First-principles data

According to PBEsol, ordered NbAs₀.₂₅P₀.₇₅ in C2, No. 5 (+2.25% biaxial strain in the (010) plane, other dimensions held) (remark: doubtful) has a density of states N(E) averaged over approximately E_F ± 0.2 eV of 0.130 states/eV per atom.

At the PBEsol+SOC level, ordered Sn₀.₅Ge₀.₂Si₀.₃ in R3m, No. 160 shows a density of states N(E) averaged over approximately E_F ± 0.2 eV of 0.115 states/eV per atom.